{"compound": "α-quartz SiO2(10-10) with 7.6 vicinal silanols per nm²", "system": "etch step (*O)3Si(OH) + HF(g) + H2O(g) → (*O)2SiF(OH) + *OH + H2O(g) (HF breaking the Si-O back bond, with H2O as the proton's relay), 1.31 nm² cell", "method": "HSE06-D3(BJ)//r2SCAN+rVV10", "remark": "not checked against measurements; a better way to the gas may need less", "desorption energy of the gaseous product [eV]": 0.44}
{"compound": "the aqueous cleavage of the Ge-H bond of GeH2(GeH3)-H (a cluster model of germanium) by OH⁻ with N(CH3)4⁺", "system": "3 further explicit waters, etchant at 1 mol/L, its parts already together, direct path with no adduct", "method": "ωB97M-V/SMD//B3LYP-D4", "remark": "this method missed its lab check; rough, as its top isn't a saddle; ωB97M-V's barriers for Ge and SiGe are far above those from measured etch rates", "Gibbs energy barrier at 25 °C (largest rise from the reactants or any minimum reached first) [kJ/mol]": 111.0, "log10 of the Eyring rate per bond in s⁻¹ (25 °C, 1 mol/L of preassociated etchant)": -6.6}